First-principles data

Task: estimate the RPBE//r2SCAN+rVV10 result for the etch step (*O)SiF3 + H(g) → *O• + SiHF3(g) (H• breaking the last Si-O back bond, from the Si side; once the site has reacted with 1 HF) on (0001)-oriented α-quartz (SiO2) with 9.7 × 10¹⁴ geminal surface hydroxyls per cm² (simulation cell of 1.44 nm²) (remark: r2SCAN+rVV10 missed its lab check on barriers; a lower path may exist; semilocal DFT tends to lower or remove radicals' barriers).
Answer: activation energy from the adsorbed state 1.21 eV, transition-state energy relative to the separated reactants 1.28 eV, backward barrier from the surface-bound products 0.33 eV and overall energy barrier (largest increase from any state to a subsequent one, including desorption) 1.28 eV

Q: What does HSE06 ΔSCF on r2SCAN geometries give for the complex formed by a B dopant on an Al site and a Zr dopant on an Al site in aluminum nitride (charge +1, atom: N with 1 B at 1.68 Å, 2 Al at 1.94 to 1.95 Å and 1 Zr at 2.07 Å, 1.7 Å from the defect) (remark: such values missed their lab check)?
A: The N 1s core-level shift (CLS) referenced to the ideal bulk crystal is 0.68 eV.

Q: What does r2SCAN+rVV10 + harmonic transition-state theory on rescaled rev-vdW-DF2 geometries and vibrations give for H migration toward the interior of Ti5Si3 at its Si/Ti-terminated (0001) facet (hydrogen coverage 2.1 nm⁻², from the most favorable site at most 2.15 Å beneath the surface to the most favorable one 2.15–4.3 Å beneath it, neglecting quantum tunneling) (remark: not checked against measurements; the slab may have a lower magnetic state)?
A: The common logarithm of the first-order rate constant (s⁻¹) at 200 °C is 7.9, the common logarithm of the first-order rate constant (s⁻¹) at 300 °C is 8.8 and the common logarithm of the first-order rate constant (s⁻¹) at 400 °C is 9.4.

Q: What does r2SCAN+rVV10 give for zinc blende ZnO doped with Al on 4.17% of cation sites, charge-compensated by cation vacancies on 2.08% of cation sites (0 GPa, Zn45Al2O48 quasirandom supercell, single configuration) (remark: not checked against measurements)?
A: The energy difference from the wurtzite phase, E − E_wurtzite is 18.4 meV per formula unit.

Task: estimate the r2SCAN ΔSCF on r2SCAN+rVV10 geometries result for a surface Al atom (bonded to 5 O, and to O of the adsorbate; 1.6 Å below the adsorbate-free surface's top heavy atom) beside intact adsorbed EtOH on hydroxylated α-Al2O3(1-102) (4.1 terminal OH/nm², 4.1 bridging OH/nm²) (surface coverage 0.82 nm⁻²) (remark: its calibration, in a metal, may not carry over).
Answer: Al 2p3/2 BE (vs. E_vac of the adsorbate-free surface, one-point calibration to experiment) 79.23 eV

Task: estimate the r2SCAN on HSE06 geometries result for the complex formed by a N dopant on an O site and a Nb dopant on a Hf site in monoclinic hafnium oxide (charge -1, spin 1/2, on the O site with 4 Hf at a mean 2.20 Å, about C1 symmetry, nucleus: O with 3 Hf at 2.14 to 2.21 Å and 1 Nb at 2.19 Å, 2.19 Å from the atom with the most spin).
Answer: ¹⁷O quadrupolar coupling constant C_Q -1.44 MHz and spin density integrated over the atom's Voronoi cell 0.038 electrons

Q: What does PW6B95-D3(BJ)//ωB97X-D3(BJ) give for the homogeneous gas reaction in which AlH(CH3)2 and TiCl4 swap ligands to yield AlH(CH3)Cl and Ti(CH3)Cl3 (remark: not checked against measurements; DFT didn't confirm the whole path; the saddle lies below the separated products; a lower saddle may exist; part of the path wasn't followed, so the barrier may be higher)?
A: The relative enthalpy ΔH of the singlet TS at 298 K (separated reactants as zero) is -20.4 kJ/mol.

Q: What does rev-vdW-DF2 give for an ordered monolayer of the sulfonic acid C6H6O3S (R-SO3H → RSO3* + ½ H2, R = phenyl) on pristine (110) facet of Mo (Γ = 3.58 molecules nm⁻², 1/cell) (remark: this kind of calculation missed its lab check)?
A: The adlayer thickness from the outermost atom of the uncoated surface to that of the adsorbates, disregarding hydrogen is 7.2 Å.

Q: What does DFT-r2SCAN give for a Ga atom (bonded to 4 O; 3.83 Å from the defect) at interstitial H (charge +1; as a hydroxyl; nearest metals Zn at 2.3 Å, Ga at 2.5 Å, Ga at 2.6 Å, In at 2.6 Å and In at 2.9 Å) in a-In–Ga–Zn–O with cation ratio In:Ga:Zn = 2:1:3 (remark: such values missed their lab check; a learned potential made the glass)?
A: The quadrupole interaction constant C_Q of the ⁷¹Ga nucleus is -22.1 MHz and the quadrupolar asymmetry is 0.87.

Q: What does r2SCAN+rVV10 give for the band of the Ge-B stretch of BH2 bonded to Ge (one mode per cell) at the reacting site after the step BH3(g) → BH2* + H* (at two bonded surface atoms (bare Ge and bare Ge)) on otherwise H-covered Si(110) (1.3 nm² cell) (remark: the product may have lower forms)?
A: The average length of the bonds undergoing the stretching vibration is 2.000 Å and the Cartesian spring constant between the bonded atoms along the internuclear axis is 12.3 eV/Å².

Task: estimate the RPBE//rev-vdW-DF2 result for the reaction Mo((CH3)3CN)2(N(CH3)2)2* → Mo((CH3)3CN)2(N(CH3)2)* + N(CH3)2* on Si-terminated tetragonal MoSi2(112) precovered with 2.4 N(CH3)2 per nm² (1.65 nm² cell) (remark: the surface itself rearranges; the layer rearranges into a higher form than its reference, and a lower one may exist; the clean surface was searched harder than the layer; it binds differently on the clean surface).
Answer: E_TS(covered) − E_TS(clean), both relative to the gas phase 2.99 eV

Q: What does r2SCAN+rVV10 give for one N atom on freestanding graphene with a di-vacancy (remark: not checked against measurements; roughly relaxed, and needn't be a minimum or a saddle)?
A: The ΔE vs free atom at the neck of the widest channel is -5.41 eV.

Task: estimate the rev-vdW-DF2 result for an ordered monolayer of the alcohol C10H5F17O (R-OH → RO* + ½ H2, R = 1H,1H,2H,2H-perfluorodecyl) on pristine (0001) facet of Co (Γ = 2.72 molecules nm⁻², 1/cell) (remark: not checked against measurements).
Answer: ΔE_rxn per molecule (vs uncoated surface + gas, negative if favourable) -1.36 eV, area-normalised energy of reaction between the uncoated substrate and the vapour (negative when exothermic) -3.7 eV/nm² and bare-substrate work function 5.23 eV

Q: What does DFT-r2SCAN give for an In atom (bonded to 4 O; 3.79 Å from the defect) at an O vacancy (charge 0; the missing O was bonded to 3 In and 1 Zn; nearest metals In at 1.6 Å, In at 2.1 Å, In at 2.4 Å, Zn at 2.7 Å and In at 3.7 Å) in amorphous In-Zn-O with In:Zn = 2:1 (remark: not checked against measurements; a learned potential made the glass; it may ionize in a larger cell; with the core hole its sign may differ)?
A: The initial-state ΔBE(In 1s) vs. the In mean in the defect-free film is 0.13 eV and the In 1s BE shift (initial state only, same atom, defective minus pristine) is -0.13 eV.

Task: estimate the rev-vdW-DF2 result for NH3(ads) → NH2(ads) + H(ads) on Ir(211) at a NH precoverage of 9.1 nm⁻² (in-plane cell area 1.09 nm²) (remark: this method missed its lab check on clean surfaces' barriers).
Answer: reaction barrier measured from the adsorbed reactant 1.41 eV, apparent activation barrier, referenced to the gas-phase reactant 0.50 eV and E_TS(covered) − E_TS(clean), both relative to the gas phase 1.05 eV

Task: estimate the rev-vdW-DF2 result for the reaction Ru(CH2CHCHCH2)(PhEt)* + O* → Ru(CH2CHCHCH2)* + cyclo[C(CH2CH3)(O)CHCHCHCHCH]* on Ru(0001) (PhEt: ethylbenzene) (remark: this method missed its lab check; a bond is so stretched that an adsorbate may be little more than its pieces; the saddle is only one stage's, and another may be higher; a lower path, on which other bonds change too, may exist; the barrier may be far too high, as the path may not begin at the reactant's lowest pose; the path may not begin at the reactant's pose; DFT didn't follow the whole path).
Answer: E_TS − E_IS, with the reactants adsorbed separately as the initial state 2.00 eV

Task: estimate the TASK on r2SCAN geometries result for GaN:F (P63mc, [F] = 1.2×10²¹ cm⁻³, 2.78% of N sites) (neutral dopants in periodic images, cell of undoped host at r2SCAN, C_s, no SOC) (remark: not checked against measurements; another form is close in energy, and other methods may prefer it).
Answer: VBM shift upon doping, with host-core alignment -0.076 eV, unfolded spectral weight of the valence band maximum 91 % and F character at the top of the valence band 0.3 %

Q: What does DFT-PBEsol give for platinum at the coincidence-lattice interface of molybdenum (110) with the (0001) face of β-phase Si3N4 (one impurity atom per 1.05 nm², near-coincidence match of 15:2 surface cells, in-plane rotation 19.5°, misfit accommodated by straining Si3N4 3.6% and 1.5%) (remark: the same calculation in r2SCAN missed its lab check; an idealized interface, with no sites tried inside the Si3N4; the fracture surfaces are metastable)?
A: The Rice-Wang change in work of separation per solute atom, solute on the Mo fracture surface (negative if embrittling) is 0.57 eV.

Q: What does LAK on r2SCAN geometries give for SiGe (F-43m) at a substitutional Cd doping level of 7.3×10²⁰ cm⁻³ (Si-site dopant fraction x = 3.12%) (chemically ordered alloy, periodic neutral impurities, r2SCAN lattice of the undoped host, spin-orbit coupling neglected) (remark: not checked against measurements; its carriers are neither clearly free nor bound)?
A: The magnetic moment per dopant atom is 1.65 μ_B, the Cd magnetic moment is 0.15 μ_B and the magnetic moment on the atoms neighboring Cd is 0.42 μ_B.

Q: What does DFT-HSE06 give for the Ga_As defect near the Al2O3-on-In0.5Ga0.5As(110) interface (In0.5Ga0.5As side of interface 2 (lower (110) face, against Al2O3), 9.1 Å deep, coordinated by 2 Ga + 2 In) (remark: one site in one model; this method missed its lab check)?
A: The 0/-1 trap level above the In0.5Ga0.5As valence band edge is 0.44 eV, the energy from the 0/-1 defect transition level up to the In0.5Ga0.5As CBM is 0.08 eV, the defect level (0/-1) above E_V of a-Al2O3 is 3.81 eV, the E_CBM(a-Al2O3) − ε(0/-1) is 1.63 eV, the -1/-2 trap level above the In0.5Ga0.5As valence band edge is 0.52 eV and the energy from the -1/-2 defect transition level up to the In0.5Ga0.5As CBM is 0.00 eV.

Q: What does RPBE//r2SCAN+rVV10 give for the reaction OH* + H2O2 → OOH* + H2O (surface group's replacement) on hydroxylated anatase TiO2(001), with 4.7 terminal OH per nm² (1.28 nm² cell) (remark: not checked against measurements; a higher saddle may lie on the way)?
A: The activation energy from the adsorbed state is 1.09 eV, the transition-state energy relative to the separated reactants is 0.77 eV, the backward barrier from the adsorbed products is 0.38 eV and the overall energy barrier including desorption (largest rise from any state to a later one) is 1.09 eV.

Task: estimate the DFT-HSE06 result for a Pd dopant on an In site in bixbyite indium oxide (charge 0, spin 1/2, on the In site with 6 O at a mean 2.18 Å, about Ci symmetry, nucleus: O with 3 In at 2.11 to 2.18 Å and 1 Pd at 2.27 Å, 2.27 Å from the atom with the most spin, mean of 2 alike).
Answer: ¹⁷O hyperfine coupling (A_xx + A_yy + A_zz)/3 -76.5 MHz, anisotropic part b of the ¹⁷O hyperfine interaction (A∥ = a_iso + 2b) -21.7 MHz, ¹⁷O quadrupolar coupling constant C_Q 1.51 MHz, η_EFG 0.48, spin density integrated over the atom's Voronoi cell 0.135 electrons and PAW-sphere s spin population of the atom 0.010 electrons

Q: What does r2SCAN-D4/SMD//B3LYP-D4 give for the SiF3-N(SiH3)2 + H2O reaction in aqueous solution (Si–N cleavage, silicon nitride cluster model) (microsolvated by 6 additional waters, in pure water, associative channel) (remark: this method missed its lab check)?
A: The ΔG‡ of TS4 (Si–N bond scission) measured from the separated reactants at 25 °C is 5.8 kJ/mol and the Gibbs free energy of the product complex relative to the separated reactants at 25 °C is -26.8 kJ/mol.

Task: estimate the HSE06 ΔSCF on r2SCAN+rVV10 geometries result for an F atom (in F5W; bonded to W; F-W 1.90 Å; one of 2 alike) of the adsorbed product of the step O-H* + WF6 → O-WF5* + HF on hydroxylated h-La2O3(0001) with 10.0 OH nm⁻² (surface coverage 0.83 nm⁻²) (remark: not checked against measurements; one of several forms of this termination; the surface is metastable, as it has a lower form; the product may have lower forms; a little less sure, as it converged slowly).
Answer: F 1s XPS chemical shift referenced to the F atom bonded to W in the free WF6 molecule -5.75 eV

Task: estimate the RPBE ΔSCF on r2SCAN+rVV10 geometries result for a Ge atom (in GeH; bonded to H, and to 4 Ta of the surface) of reacted GeH4 (split into GeH (on Ta) and 3 × H (on Ta)) on pristine tantalum (110) substrate (surface coverage 0.81 nm⁻²) (remark: not checked against measurements; a 3p hole stands in for the 3d one; other products may be lower).
Answer: Ge 3d5/2 BE shift from Ge with 4 bonded H neighbors in GeH4 vapor (WF of the adsorbate-free surface added) -3.95 eV

Task: estimate the PBE0-D3(BJ)/SMD//B3LYP-D4 result for the hydrolysis of the Si–H bond of the silicon cluster model Si(SiH3)3-H in water (extra explicit H2O: 6, medium: pure water, mechanism: direct with no adduct) (remark: this method missed its lab check; the change with temperature is unreliable).
Answer: log₁₀(k_TST/s⁻¹) per bond (pure H₂O, 80 °C) -8.4 and log₁₀(k_TST/s⁻¹) per bond (pure H₂O, 160 °C) -6.1

Task: estimate the rev-vdW-DF2//r2SCAN+rVV10 result for the reaction O-H* + SiH3(NiPr2) → O-SiH3* + HNiPr2 (first ligand exchange) on GaN(0001), with OH on three in four of the top Ga atoms and H2O on the rest (1.05 nm² cell) (remark: not checked against measurements; the polar slab has an unscreened field).
Answer: E_ads before reaction (negative = bound) -0.46 eV and best-site reaction energy including product desorption, from separated reactants to separated products (best of the sites found) -0.64 eV

Q: What does optB88-vdW//rev-vdW-DF2 give for the dissociation Al(C2H5)(acac)* → Al(C2H5)* + acac* on the Al/Ru-terminated RuAl(110) surface (acac: acetylacetonate) (remark: this method puts whole depositions too far uphill)?
A: The ΔE_r (each adsorbed species calculated separately) is 0.59 eV.

Task: estimate the ωB97X-D3(BJ) result for the transition state for the gas-phase protolysis reaction RuCl4 + N2H4 → Ru(NH2NH)Cl3 + HCl (reaction in the triplet state).
Answer: distance between the Ru and Cl atoms of the bond being broken 2.55 Å, MBO(Ru–Cl) for the breaking bond 0.47, distance between the H and N atoms of the bond being broken 1.54 Å, MBO(H–N) for the breaking bond 0.16, length of the forming Ru–N bond 2.01 Å and Mayer bond order of the forming Ru-N bond 1.27

Task: estimate the r2SCAN on HSE06 geometries result for Ag on Si's site in 3C-SiC (space group F-43m) (3C polytype, charge 0, spin 3/2, about Td symmetry, nucleus: Si with 4 C at 1.85 to 1.89 Å, 3.12 Å from the atom with the most spin, mean of 12 alike).
Answer: spin density integrated over the atom's Voronoi cell 0.010 electrons

Task: estimate the HSE06 on r2SCAN geometries result for a Ga atom (bonded to 4 O; 3.54 Å from the defect) at an O vacancy holding one H (charge +1; as H on metal; the missing O was bonded to 1 In and 3 Ga; nearest metals Ga at 1.9 Å, Ga at 2.1 Å, Ga at 2.5 Å, In at 2.5 Å and Ga at 3.2 Å) in a-In–Ga–Zn–O with cation ratio In:Ga:Zn = 1:4:1 (remark: such values missed their lab check; a learned potential made the glass).
Answer: quadrupole interaction constant C_Q of the ⁷¹Ga nucleus 13.9 MHz

Q: What does rev-vdW-DF2 give for CH3CHCH3 adsorbate on Ni2Al3(10-11), Al-terminated?
A: The shortest interfacial C–Al bond, adsorbate C to surface Al is 2.04 Å and the C–C bond distance in the adsorbate is 1.53 Å.